Calculated properties

Q: What does HSE06 give for CoSn4(110) [I41/acd] (slab thickness = 8.7 Å)?
A: The theoretical band gap is 0.00 eV.